Simulation summary

HSE06 hybrid DFT run on CsBO2 (R-3c) finished: computed minimum direct band gap = 5.50 eV
HSE06 hybrid DFT run on InI (Cmcm) finished: computed minimum direct band gap = 1.60 eV